{"formula": "Pbcn HfO2 (011) slab in vacuum (3 cation layers)", "case": "indices in the a, b, c = 4.9, 5.7, 5.2 Å setting, adsorbate-free", "xc": "r²SCAN+rVV10", "remark": "not checked against measurements; the film left that phase as it relaxed, and what it became depends on the search", "mean bond length of O bound to 2 cations (at the surface) [Å]": 1.96, "mean Bader charge of O bound to 2 cations (at the surface) [e]": -1.24, "mean bond length of O bound to 3 cations (at the surface) [Å]": 2.09, "mean Bader charge of O bound to 3 cations (at the surface) [e]": -1.31, "mean bond length of O bound to 4 cations (at the surface) [Å]": 2.19, "mean Bader charge of O bound to 4 cations (at the surface) [e]": -1.36}
{"formula": "isolated slab with 6 metal-atom layers built from bulk P21/c ZrO2 in the (010) orientation", "case": "in-plane lattice constants optimized, areas taken before relaxation, unpassivated", "xc": "r²SCAN+rVV10", "remark": "not checked against measurements", "mean bond length of O bound to 2 cations (at the surface) [Å]": 1.98, "mean Bader charge of O bound to 2 cations (at the surface) [e]": -1.24, "mean bond length of O bound to 4 cations (at the surface) [Å]": 2.23, "mean Bader charge of O bound to 4 cations (at the surface) [e]": -1.38}
{"formula": "unsupported (111) nanosheet comprising 3 cationic layers of orthorhombic Pca21-Hf0.5Zr0.5O2", "case": "polar axis c, Hf and Zr in alternate planes, in-plane lattice relaxed, with areas as cut, bare", "xc": "r²SCAN+rVV10", "remark": "not checked against measurements", "mean bond length of O bound to 2 cations (at the polarization's negative face) [Å]": 1.99, "mean Bader charge of O bound to 2 cations (at the polarization's negative face) [e]": -1.26, "mean bond length of O bound to 3 cations (at the polarization's negative face) [Å]": 2.12, "mean Bader charge of O bound to 3 cations (at the polarization's negative face) [e]": -1.33, "mean bond length of O bound to 4 cations (at the polarization's negative face) [Å]": 2.18, "mean Bader charge of O bound to 4 cations (at the polarization's negative face) [e]": -1.34}